GGA-PBEsol gives the (100) surface of ScZrS (P4/nmm) (9.0 Å film) a surface energy γ of 1.50 J/m2.
PET-MAD-S 1.6 (machine-learned potential) gives the (101̄0) HfIrIn surface (P6̄2m) (slab thickness = 8.8 Å) a surface energy γ of 1.94 J/m2.
PET-OMat-S (machine-learned potential) gives the (001) Ba₂Sr₈Mg surface (C2/m) (slab thickness = 8.7 Å) a surface energy γ of 0.37 J/m2.
GGA-PBEsol gives the (010) NbPdSi surface (Pnma) (slab thickness = 3.7 Å) a surface energy γ of 2.35 J/m2.
DFT-LDA predicts that the (001) AuInTe₂ surface (I4̄2m) (slab thickness = 6.9 Å) (remark: doubtful: it includes the strain energy of another functional's geometry) has a surface energy γ of 0.13 J/m2.
GGA-PBEsol predicts that the (010) Fr₂Zn₂Te₃ surface (C2/m) (slab thickness = 8.9 Å) (remark: doubtful: the cells may differ in a second way, such as a distortion that only some of them made, so their differences needn't come from the stated change) has a surface energy γ of 0.14 J/m2.
BEEF-vdW predicts that the (110) BaZnP surface (C2/m) (slab thickness = 11.7 Å) (remark: doubtful: it includes the strain energy of another functional's geometry) has a surface energy γ of 0.74 J/m2.
r²SCAN gives the (10-10) surface of V2W (P63/mmc) (8.5 Å film) a surface energy γ of 3.13 J/m2.
WC predicts that the (110) ZrRhCuIn surface (F4̄3m) (slab thickness = 4.5 Å) (remark: doubtful: it includes the strain energy of another functional's geometry) has a surface energy γ of 1.75 J/m2.
HSE gives the (101̄1) Ru₄Ir surface (R3̄m) (slab thickness = 9.2 Å) (remark: doubtful: it includes the strain energy of another functional's geometry) a surface energy γ of 3.33 J/m2.
HSE predicts that the (010) Ge₃C surface (Imm2) (slab thickness = 11.8 Å) (remark: doubtful: it includes the strain energy of another functional's geometry) has a surface energy γ of 0.07 J/m2.
LDA+U gives the (001) HfTi₂GeO₈ surface (Immm) (slab thickness = 9.8 Å) (remark: doubtful: it includes the strain energy of another functional's geometry) a surface energy γ of 1.23 J/m2.
HSE predicts that the (001) InGa₂AlS₆ surface (C2/c) (slab thickness = 6.2 Å) has a surface energy γ of 0.30 J/m2.
MACE-MPA-0 (machine-learned potential) gives the (100) surface of UIrSi3 (I4mm) (8.2 Å film) a surface energy γ of 1.49 J/m2.
r²SCAN predicts that a (112̄0)-oriented surface of chromium aluminum carbide (Cr₂AlC) (R3m) (slab thickness = 5.6 Å) (remark: doubtful) has a surface energy γ of 2.12 J/m2.
r²SCAN gives the (110) Y₃RuNi₂ surface (P4/mmm) (slab thickness = 9.4 Å) a surface energy γ of 1.39 J/m2.